First-principles data

We ran LAK on r2SCAN geometries on a Zn atom (bonded to 3 O; 3.69 Å from the defect) at interstitial H (charge -1; as a hydroxyl; nearest metals Ga at 2.4 Å, Ga at 2.6 Å, Ga at 2.8 Å, Ga at 2.9 Å and Ga at 3.1 Å) in amorphous Ga-Zn mixed oxide with a molar Ga-to-Zn ratio of 2:1 (remark: such values missed their lab check; a learned potential made the glass; metals trap two of the electrons) and found that its quadrupole coupling C_Q of ⁶⁷Zn is 51.3 MHz.
When the decomposition of chemisorbed or physisorbed SiF3CH3 to surface-bound SiF2CH3 and F on Co/Si-terminated CoSi2(110) is calculated with optB88-vdW//rev-vdW-DF2 (remark: not checked against measurements), the reaction energy (each species adsorbed separately) is -0.12 eV.
We ran harmonic transition-state theory on RPBE//rev-vdW-DF2 on the decomposition of chemisorbed or physisorbed SiCl2I2 to surface-bound SiCl2I and I on Si/Ti-terminated Ti5Si3(0001) (remark: the program warned about an electronic state; it probably has a faster way to split; a reactant or product has no intact minimum) and found that its log10 of the backward rate constant in s⁻¹ (300 °C, per site at unit coverages) is -6.9.
We ran HSE06 on r2SCAN geometries on an Ta atom inserted into amorphous InGaZnO4 (midgap Fermi level) (remark: not checked against measurements; a learned potential made the glass; the cell was lower at charge +4, which isn't counted) and found that its most stable charge state is 5 e.
We ran binary-encounter-Bethe (BEB) theory on G0W0 levels//ωB97X-D3(BJ) on gaseous NbI3 (name: niobium triiodide) (remark: not checked against measurements) and found that its peak total electron-impact ionization cross section is 22.0 Å² and its electron energy at the peak of the ionization cross section is 54 eV.
We ran rev-vdW-DF2 with HSE06 band edges on substitutional barium on the aluminum site in Al7BN8 in Cm, #8 (chemically ordered alloy, 4b position with a first shell of 4 N at a mean radius of 1.90 Å, each μ fixed at its elemental-phase value) (remark: a lower state may be missing; not converged with the cell's size; not checked against measurements) and found that its formation energy with Fermi level in mid gap is 5.64 eV and its most stable charge with Fermi level in mid gap is -1 e.
When the Cu_Al substitutional defect at the NiAl(110)/Ru(0001) coincidence-lattice interface (one impurity atom per 0.93 nm², near-coincidence match of 8:15 surface cells, in-plane rotation 30°, misfit accommodated by straining the ruthenium -0.2% and -2.2%) is calculated with GGA-PBEsol (remark: not checked against measurements; an idealized interface, with no sites tried inside the Ru), the segregation energy from a substitutional site in bulk NiAl (negative if bound) (most stable site) is -0.12 eV.
When MoCl5(a) → MoCl4(a) + Cl(a) on Si-terminated Mo3Si(110) predosed to a coverage of 17.7 Mo atoms/nm² (1.35 nm² surface supercell) is calculated with optB88-vdW//rev-vdW-DF2 (remark: the same calculation in rev-vdW-DF2 missed its lab check on clean surfaces' barriers; a reactant or product has no intact minimum; the clean surface's value is doubtful; further bonds break past the saddle), the energy of the transition state less that on the clean surface, both relative to the gas is -4.44 eV.